Simulation summary

| Crystal | Space group | System | Functional | Remark | Result |
|---|---|---|---|---|---|
| CrCS(100) surface | No. 31 | 7.2 Å thick layer | DFT (PBEsol) | doubtful: the cell's symmetry or starting geometry may have kept it from a lower structure | density of electronic states g(E) within roughly 0.2 eV on either side of the Fermi level 0.491 states/eV per atom |
| YZrCl2 | R3m | - | PBE+D3(BJ) | - | computed Eg 0.00 eV |